According to rev-vdW-DF2//r2SCAN+rVV10, the etch step (*O)3SiCl + HF(g) + HF(g) → (*O)2SiClF + *OH + HF(g) (HF breaking the Si-O back bond, with a second HF as the proton's relay) on α-cristobalite SiO2(101) surface with a coverage of 4.9 Cl/nm² (in-plane cell area of 1.63 nm²) (remark: not checked against measurements) has a co-adsorption energy of both molecules before reaction (negative if bound) of -0.56 eV, a reaction energy (from the separated reactants to the separated products) of 0.62 eV, a reaction energy (from the separated reactants to the separated products, at the best site found) of -0.29 eV and a reaction energy (from the separated reactants to the adsorbed products, before desorption) of 0.47 eV.
According to HSE06-D3(BJ)//r2SCAN+rVV10 with a ωB97M-V cluster correction, the etch step (*Si)3Si(OH) + HF(g) + HF(g) → (*Si)2SiF(OH) + *SiH + HF(g) (HF breaking the Si-Si back bond, with a second HF as the proton's relay) on slab of Si(111) in which every first-layer atom is bonded to one OH (in-plane cell area of 1.15 nm²) (remark: not checked against measurements) has a co-adsorption energy of both molecules before reaction (negative if bound) of -1.49 eV, a reaction energy (from the separated reactants to the separated products) of -0.63 eV and a reaction energy (from the separated reactants to the adsorbed products, before desorption) of -1.05 eV.
At the r2SCAN+rVV10 level, the etch step *Zr + *OH + HF(g) + NH3(g) → *Zr-F + H2O(g) + NH3(g) (HF turning OH into H2O, with NH3 as the proton's relay) on hydroxylated monoclinic ZrO2(-111), with 2.3 terminal OH, 2.3 bridging OH and 2.3 H2O per nm² (1.33 nm² cell) (remark: not checked against measurements) shows a co-adsorption energy of both molecules before reaction (negative if bound) of -2.19 eV, a reaction energy (from the separated reactants to the separated products) of -0.29 eV and a reaction energy (from the separated reactants to the separated products, at the best site found) of -0.51 eV.
According to rev-vdW-DF2//r2SCAN+rVV10, the etch step (*N)2SiF2 + HF(g) + NH3(g) → (*N)SiF3 + *NH + NH3(g) (HF breaking the Si-N back bond, with NH3 as the proton's relay; once the site has reacted with 1 HF; the site also has a dative bond to *NH2) on NH2/NH-terminated β-Si3N4(0001) (6.0 and 6.0 nm⁻², respectively) (cell area 1.50 nm²) (remark: not checked against measurements) has a co-adsorption energy of both molecules before reaction (negative if bound) of -1.36 eV, a reaction energy (from the separated reactants to the separated products) of -0.49 eV and a reaction energy (from the separated reactants to the adsorbed products, before desorption) of -0.84 eV.